Computed values

Compound & Case & Method & Remark & Change in transition-state energy from the clean surface, with both energies relative to the gas [eV] \\
\hline
decomposition of N$_2$H$_4$* into NH$_2$NH* and H* over Rh(211) with MeCp preadsorbed at 1.7 × 10¹⁴ cm⁻² & 1.78 nm² surface supercell & RPBE//rev-vdW-DF2 & the layer has a lower arrangement that the search missed; the clean surface's cell may differ in width & 0.14 \\